DFT results

| Formula | System | Functional | Remark | Result |
|---|---|---|---|---|
| Zr_W with an adjacent Se vacancy in freestanding single-layer 2H-WSe2 | - | r²SCAN+rVV10 | not checked against measurements | binding energy of the complex (neutral pair from neutral constituents, energy released on pairing) 0.19 eV |
| m-HfO2 (-111) slab in vacuum (P21/c, 5 cation layers) | double-sided H2O adsorption, 4 per side per 44 Å² cell | r²SCAN+rVV10 | not checked against measurements; some molecules are loosely bound and turn easily; sensitive to the arrangement of H | cation layer 1–2 spacing (numbering from the higher-E_vac side) 3.128 Å; cation layer 2–3 spacing (numbering from the higher-E_vac side) 3.138 Å; cation layer 3–4 spacing (numbering from the higher-E_vac side) 3.140 Å; cation layer 4–5 spacing (numbering from the higher-E_vac side) 3.133 Å |
| gas-phase metathesis [Cu(acac)2] + AlH3 → [CuH(acac)] + AlH2(acac) | acac: acetylacetonate | transition-state theory with Eckart tunneling on ωB97M-V//ωB97X-D3(BJ) | not checked against measurements; in ωB97M-V at 300 °C it's limited by collisions, so only an upper bound; a far lower saddle may exist; overstated, as the saddle lies below the reactants | log10 of the per-collision reaction probability at 100 °C in the high-pressure limit 0.0; log10 of the per-collision reaction probability at 200 °C in the high-pressure limit 0.0; log10 of the per-collision reaction probability at 300 °C in the high-pressure limit 0.0; log10 of the per-collision reaction probability at 400 °C in the high-pressure limit 0.0 |
| short-circuited Mo(110)/Hf0.5Zr0.5O2(001)/Mo(110) capacitor with a polar Pca2_1 film | 8 cation planes thick, ordered alloy, bcc Mo strained to fit the film, abrupt single-domain model, polarization counted from cubic fluorite, polarized from bottom to top, with one O vacancy between cation planes 6 and 7 from the bottom, on a site that is fourfold in the bulk, one per 79 Å², neutral cell | PBEsol on r²SCAN+rVV10 geometries | not checked against measurements | ΔE_vac (ref. O2, 0 K, uncorrected) 5.78 eV |
| In-Ga-Zn oxide (amorphous, 1:3:2 metal atomic ratio) | O atom (of a hydroxyl; neighbours Ga at 1.99 Å (which has 5 O), Ga at 2.00 Å (4 O), In at 2.44 Å (6 O); H at 0.970 Å; 0.97 Å from the defect) at interstitial H (charge +1; as a hydroxyl; nearest metals Ga at 2.5 Å, Ga at 2.6 Å, In at 2.9 Å, In at 3.3 Å and Zn at 3.5 Å) | r²SCAN with half a core hole | such values missed their lab check; a learned potential made the glass | oxygen K-edge absorption threshold shift ΔE relative to the same atom in the absence of the defect 2.39 eV; shift of the intensity-weighted mean energy of the O K-edge absorption vs. the same atom with the defect absent 1.11 eV |
| copper adatom on cobalt (10-10) | - | RPBE | - | nearest-neighbor Co distance at the lowest-energy site 2.46 Å; height above the topmost atom of the clean surface at the most stable adsorption site 1.47 Å; Bader charge at the lowest-energy site -0.02 e; adatom local spin magnetic moment, magnitude, by Hirshfeld analysis at the energetically most favourable site 0.09 μ_B |
| amorphous Si3N4 with 4.3 NH2 and 4.3 NH per nm² | reaction [C3H4F3S]* + MoCl5 → Cl* + [C3H4F3S]MoCl4 at a full inhibitor layer of CF3C2H4SH (bound by CF3C2H4SH + NH2* → C3H4SF3* + NH3; 3.4 per nm²), less one molecule per cell,, 1.16 nm² cell, gas at 10 Pa | transition-state theory on r²SCAN+rVV10 | not checked against measurements; its edge-sharing tetrahedra may be unusually reactive; one patch of a glass that a learned potential made; the reference layer relaxed to a lower form; the slab has a lower form; with estimated vibrations | log10 of the pre-exponential factor for the reaction from the adsorbed state in s⁻¹ at 400 °C 13.2; log10 of the rate constant from the adsorbed state in s⁻¹ at 400 °C 3.8 |
| α-cristobalite SiO2(101) with 4.9 single silanols per nm² | etch step (*O)3HfF + HCl(g) → (*O)2HfClF···*OH (HCl adding across the Hf-O back bond; Hf in place of the reacting Si atom), 1.63 nm² cell | r²SCAN+rVV10 | not checked against measurements; a lower adsorbed state, with the proton already passed, may exist | binding energy of the reactant to the surface (negative if bound) -0.51 eV |